Q: What does r²SCAN+rVV10 give for RbPuSnCl6 [P312]?
A: The nearest-neighbour bond length d(Pu–Cl) is 2.73 angstrom, the nearest-neighbour bond length d(Sn–Cl) is 2.83 angstrom and the nearest-neighbour bond length d(Rb–Cl) is 3.24 angstrom.

Task: estimate the DFT-r2SCAN result for PaPu2O8 [P1].
Answer: nearest-neighbour bond length d(Pu–O) 1.85 angstrom and nearest-neighbour bond length d(Pa–O) 2.02 angstrom

Q: What does DFT-r2SCAN give for Nb3V2Mo [Cmmm]?
A: The nearest-neighbour bond length d(Nb–Mo) is 2.74 angstrom and the nearest-neighbour bond length d(Nb–V) is 2.75 angstrom.

Task: estimate the DFT-r2SCAN result for TaNi9Ga2 [P4/mmm].
Answer: nearest-neighbour bond length d(Ni–Ga) 2.48 angstrom, distance between nearest nickel atoms 2.49 angstrom and nearest-neighbour bond length d(Ta–Ni) 2.54 angstrom

Task: estimate the DFT-r2SCAN result for Hf6O [P-31m].
Answer: nearest-neighbour bond length d(Hf–O) 2.26 angstrom

Q: What does DFT-r2SCAN give for W2RhIr [Pmm2]?
A: The nearest-neighbour bond length d(W–Rh) is 2.71 angstrom and the nearest-neighbour bond length d(W–Ir) is 2.72 angstrom.

Q: What does DFT-r2SCAN give for Zr3Zn2 [P4/mmm]?
A: The nearest-neighbour bond length d(Zr–Zn) is 2.88 angstrom and the distance between nearest zirconium atoms is 3.17 angstrom.

Q: What does DFT-r2SCAN give for Ag4ScF7 [C2/m]?
A: The nearest-neighbour bond length d(Sc–F) is 1.99 angstrom and the nearest-neighbour bond length d(Ag–F) is 2.26 angstrom.

Task: estimate the r²SCAN+rVV10 result for C16H4AgCl4N8 [I41/a].
Answer: nearest-neighbour bond length d(C–H) 1.08 angstrom, nearest-neighbour bond length d(C–N) 1.17 angstrom, distance between nearest carbon atoms 1.36 angstrom, nearest-neighbour bond length d(C–Cl) 1.71 angstrom and nearest-neighbour bond length d(Ag–N) 2.24 angstrom

Q: What does DFT-r2SCAN give for Sr2Pt4CuSb3 [P-4m2]?
A: The nearest-neighbour bond length d(Pt–Sb) is 2.60 angstrom, the nearest-neighbour bond length d(Pt–Cu) is 2.61 angstrom and the nearest-neighbour bond length d(Sr–Cu) is 3.43 angstrom.

Task: estimate the r²SCAN+rVV10 result for Cu3SbTe4 [I-42m].
Answer: nearest-neighbour bond length d(Cu–Te) 2.54 angstrom and nearest-neighbour bond length d(Sb–Te) 2.83 angstrom

Q: What does DFT-r2SCAN give for Sr2IrPd3Ga4 [P-4m2]?
A: The nearest-neighbour bond length d(Ir–Ga) is 2.51 angstrom, the nearest-neighbour bond length d(Pd–Ga) is 2.51 angstrom and the nearest-neighbour bond length d(Sr–Ga) is 3.33 angstrom.

Q: What does DFT-r2SCAN give for SrNiPt [P63/mmc]?
A: The nearest-neighbour bond length d(Ni–Pt) is 2.39 angstrom and the nearest-neighbour bond length d(Sr–Ni) is 3.24 angstrom.

Q: What does DFT-r2SCAN give for Ti3NiIr2Zn2Al [Amm2]?
A: The nearest-neighbour bond length d(Ni–Al) is 2.39 angstrom, the nearest-neighbour bond length d(Ni–Zn) is 2.44 angstrom, the nearest-neighbour bond length d(Ir–Al) is 2.61 angstrom and the nearest-neighbour bond length d(Ti–Ir) is 2.66 angstrom.

Q: What does r²SCAN+U give for Tl2Ra2Ca2Cu3O10 [Imm2]?
A: The nearest-neighbour bond length d(Cu–O) is 1.94 angstrom, the nearest-neighbour bond length d(Tl–O) is 1.99 angstrom, the nearest-neighbour bond length d(Ca–O) is 2.47 angstrom and the nearest-neighbour bond length d(Ra–O) is 2.80 angstrom.

Q: What does DFT-r2SCAN give for MgTiCo2 [P4/mmm]?
A: The nearest-neighbour bond length d(Ti–Co) is 2.52 angstrom and the nearest-neighbour bond length d(Mg–Co) is 2.69 angstrom.

Q: What does r²SCAN+rVV10 give for Cs2LiCdBr5 [Cmc21]?
A: The nearest-neighbour bond length d(Li–Br) is 2.43 angstrom, the nearest-neighbour bond length d(Cd–Br) is 2.66 angstrom and the nearest-neighbour bond length d(Cs–Br) is 3.49 angstrom.

Task: estimate the DFT-r2SCAN result for NaGeTcO5 [C2/c].
Answer: nearest-neighbour bond length d(Ge–O) 1.75 angstrom, nearest-neighbour bond length d(Tc–O) 1.87 angstrom and nearest-neighbour bond length d(Na–O) 2.41 angstrom

Q: What does r²SCAN+rVV10 give for CsBaInCl6 [P-31c]?
A: The nearest-neighbour bond length d(In–Cl) is 2.53 angstrom, the nearest-neighbour bond length d(Ba–Cl) is 3.07 angstrom and the nearest-neighbour bond length d(Cs–Cl) is 3.40 angstrom.

Q: What does DFT-r2SCAN give for Sr2AuGa3 [Pmm2]?
A: The distance between nearest gallium atoms is 2.51 angstrom, the nearest-neighbour bond length d(Au–Ga) is 2.58 angstrom, the nearest-neighbour bond length d(Sr–Au) is 3.38 angstrom and the nearest-neighbour bond length d(Sr–Ga) is 3.38 angstrom.

Q: What does r²SCAN+rVV10 give for Zr5As2Te4 [R-3m]?
A: The nearest-neighbour bond length d(Zr–As) is 2.67 angstrom and the nearest-neighbour bond length d(Zr–Te) is 2.90 angstrom.

Task: estimate the r²SCAN+U result for KLi3Fe(C2O4)3 [C2/c].
Answer: nearest-neighbour bond length d(C–O) 1.24 angstrom, nearest-neighbour bond length d(Li–O) 2.00 angstrom, nearest-neighbour bond length d(Fe–O) 2.12 angstrom and nearest-neighbour bond length d(K–O) 2.99 angstrom

Task: estimate the DFT-r2SCAN result for BaAg2 [P6/mmm].
Answer: distance between nearest silver atoms 2.81 angstrom and nearest-neighbour bond length d(Ba–Ag) 3.55 angstrom

Task: estimate the DFT-r2SCAN result for RbPdIO6 [P312].
Answer: nearest-neighbour bond length d(I–O) 1.90 angstrom, nearest-neighbour bond length d(Pd–O) 2.00 angstrom and nearest-neighbour bond length d(Rb–O) 2.87 angstrom

Q: What does DFT-r2SCAN give for La10Ga3Bi3 [P-62m]?
A: The distance between nearest lanthanum atoms is 3.07 angstrom, the nearest-neighbour bond length d(La–Ga) is 3.21 angstrom and the nearest-neighbour bond length d(La–Bi) is 3.24 angstrom.

Task: estimate the DFT-r2SCAN result for TiNb5 [C2/m].
Answer: distance between nearest niobium atoms 2.77 angstrom and nearest-neighbour bond length d(Ti–Nb) 2.88 angstrom

Q: What does DFT-r2SCAN give for Zr4Ti2Ga3N3 [C2/c]?
A: The nearest-neighbour bond length d(Ti–N) is 2.11 angstrom, the nearest-neighbour bond length d(Zr–N) is 2.25 angstrom and the distance between nearest gallium atoms is 2.74 angstrom.

Task: estimate the DFT-r2SCAN result for AgPtRhO4 [Imma].
Answer: nearest-neighbour bond length d(Pt–O) 2.04 angstrom, nearest-neighbour bond length d(Rh–O) 2.05 angstrom and nearest-neighbour bond length d(Ag–O) 2.24 angstrom

Q: What does DFT-r2SCAN give for ScTi2Nb [P4/mmm]?
A: The nearest-neighbour bond length d(Ti–Nb) is 2.79 angstrom and the nearest-neighbour bond length d(Sc–Ti) is 3.09 angstrom.

Q: What does DFT-r2SCAN give for Ca5Zn2Sb [I4/mcm]?
A: The distance between nearest zinc atoms is 2.55 angstrom, the nearest-neighbour bond length d(Ca–Zn) is 3.15 angstrom and the nearest-neighbour bond length d(Ca–Sb) is 3.34 angstrom.

Task: estimate the DFT-r2SCAN result for Cr2MnAuN [Pmm2].
Answer: nearest-neighbour bond length d(Cr–N) 2.00 angstrom, nearest-neighbour bond length d(Mn–N) 2.02 angstrom and nearest-neighbour bond length d(Mn–Au) 2.76 angstrom

Q: What does r²SCAN+rVV10 give for C42H22N8O2 [C2]?
A: The nearest-neighbour bond length d(H–O) is 0.98 angstrom, the nearest-neighbour bond length d(C–H) is 1.08 angstrom, the nearest-neighbour bond length d(C–N) is 1.15 angstrom, the nearest-neighbour bond length d(C–O) is 1.35 angstrom and the distance between nearest carbon atoms is 1.37 angstrom.